Simulation summary

crystal & theory & remark & result \\
\hline
amorphous Al₀.₅₇La₀.₃₆Hf₀.₀₇O₁.₅₄ & r2SCAN+rVV10 & a learned potential made the glass & density (d) 4.935 g/cc; Young's modulus of elasticity 98.6 GPa; average cation coordination 5.38; average bond distance 2.152 angstrom; E_form -3.47 eV per atom \\
amorphous silicon yttrium oxynitride (Si₀.₇₄Y₀.₂₆O₁.₃₃₇N₀.₃₅₅) & HSE06 & a learned potential made the glass & computed E_g (with band tails) 4.73 eV \\
amorphous Te₀.₄₉Ge₀.₃₄Se₀.₁₇ & r2SCAN with HSE06's shift & a learned potential made the glass; this method failed a lab check: Tauc gap, between like materials & computed Tauc band gap 0.660 eV \\
amorphous Ta₀.₇₈Zr₀.₁₂Hf₀.₁Ox & r2SCAN & a learned potential made the glass & static dielectric constant 19.1 \\
amorphous Te₀.₇₇Ga₀.₂₃ & r2SCAN with HSE06's shift & a learned potential made the glass & refractive index at 1550 nm 4.199 \\
amorphous lanthanum hafnium oxynitride (La₀.₇₃Hf₀.₂₇O₁.₄₉₂N₀.₀₉₅) & r2SCAN & a learned potential made the glass & static dielectric constant 24.2 \\
amorphous Hf₀.₆₂Ta₀.₂₇Zr₀.₁₁O₂.₁₄ & r2SCAN & a learned potential made the glass & static dielectric constant 21.3 \\
amorphous Zr56Al44 oxynitride with 44% N & r2SCAN with HSE06's shift & a learned potential made the glass & computed Tauc band gap 3.37 eV; refractive index at 633 nm 2.310 \\
amorphous Fe₀.₇₃B₀.₂Ga₀.₀₇ & r2SCAN & a learned potential made the glass & density (d) 7.380 g/cc; average number of nearest neighbors per atom 12.0; average bond distance 2.477 angstrom; E_form 0.00661 eV per atom \\
amorphous Ge₀.₃₅Te₀.₃₄As₀.₃₁ & r2SCAN with HSE06's shift & a learned potential made the glass & refractive index at 1550 nm 4.649 \\
amorphous Zn₀.₈W₀.₁₄In₀.₀₆Ox & r2SCAN & a learned potential made the glass & static dielectric constant 14.6 \\
amorphous Ta₀.₆₃Hf₀.₃₇O₂.₃₁ & r2SCAN+rVV10 & a learned potential made the glass & density (d) 8.126 g/cc; Young's modulus of elasticity 104 GPa; average cation coordination 5.89; average bond distance 2.019 angstrom; E_form -3.25 eV per atom \\
amorphous Sn₀.₅In₀.₃₆Al₀.₁₄O₁.₇₅ & r2SCAN+rVV10 & a learned potential made the glass & density (d) 6.364 g/cc; Young's modulus of elasticity 123 GPa; average cation coordination 5.75; average bond distance 2.080 angstrom; E_form -1.95 eV per atom \\
amorphous Ta₀.₅₂Si₀.₂₇Al₀.₁₁Zr₀.₁O₂.₂₁ & r2SCAN with HSE06's shift & a learned potential made the glass & computed Tauc band gap 4.91 eV; refractive index at 633 nm 1.890 \\
amorphous As₀.₄Se₀.₃₇Sb₀.₂₃ & r2SCAN with HSE06's shift & a learned potential made the glass; this method failed a lab check: Tauc gap, between like materials & computed Tauc band gap 0.958 eV \\
amorphous Hf56Ti24Sr20 oxide & r2SCAN with HSE06's shift & a learned potential made the glass & computed Tauc band gap 4.50 eV; refractive index at 633 nm 2.048 \\
amorphous Al59Zr26Hf10Y5 oxynitride with 46% N & r2SCAN & a learned potential made the glass & static dielectric constant 17.4 \\
amorphous Si38Ge28B21P13 oxide & r2SCAN+rVV10 & a learned potential made the glass & density (d) 2.744 g/cc; Young's modulus of elasticity 52.8 GPa; average cation coordination 3.87; average bond distance 1.609 angstrom; E_form -2.42 eV per atom \\
amorphous Si52N48 at 2.501 g/cm³ & r2SCAN with HSE06's shift & a learned potential made the glass; this method failed a lab check: refractive index & refractive index at 633 nm 2.446 \\
amorphous Se₀.₆₇As₀.₃₃ & r2SCAN+rVV10 & a learned potential made the glass & density (d) 4.405 g/cc; Young's modulus of elasticity 14.6 GPa; average number of nearest neighbors per atom 2.33; average bond distance 2.416 angstrom; E_form -0.0182 eV per atom \\
amorphous Te₀.₆₉Si₀.₃₁ & r2SCAN+rVV10 & a learned potential made the glass & density (d) 4.454 g/cc; Young's modulus of elasticity 16.8 GPa; average number of nearest neighbors per atom 2.67; average bond distance 2.559 angstrom; E_form 0.0236 eV per atom \\
amorphous Zn42In41Ge17 oxide & r2SCAN+rVV10 & a learned potential made the glass & density (d) 5.962 g/cc; Young's modulus of elasticity 92.5 GPa; average cation coordination 4.84; average bond distance 2.037 angstrom; E_form -1.70 eV per atom \\
amorphous lanthanum hafnium oxynitride (La₀.₇Hf₀.₃O₁.₄₁₄N₀.₁₅₇) & r2SCAN with HSE06's shift & a learned potential made the glass & computed Tauc band gap 3.88 eV; refractive index at 633 nm 2.145 \\
amorphous Ge28Ti22Te50 oxide & r2SCAN+rVV10 & a learned potential made the glass & density (d) 4.837 g/cc; Young's modulus of elasticity 57.7 GPa; average cation coordination 4.36; average bond distance 1.893 angstrom; E_form -1.74 eV per atom \\